Simulation summary

1. amorphous Hf0.9Si0.1O2 on 4H-SiC: r2SCAN meta-GGA (remark: a learned potential made the glass) insulator density 8.13 g cm⁻³, gate dielectric optical permittivity ε_opt 3.82
2. tetragonal CuGaS₂(110) covered by cubic Ca₂Nb₂O₇(110): r2SCAN+rVV10 work per unit area to separate the interface into two free surfaces 0.696 J m⁻², shortest interatomic distance across the interface 1.89 Å, interface dipole -1.01 eV
3. cubic HfO₂(111) covered by orthorhombic Cu₂GeTe₃(101): r2SCAN+rVV10 shortest interatomic distance across the interface 2.06 Å, interface dipole 0.161 eV
4. cubic GaP(100) covered by orthorhombic IrGe(001): r2SCAN+rVV10 shortest interatomic distance across the interface 2.25 Å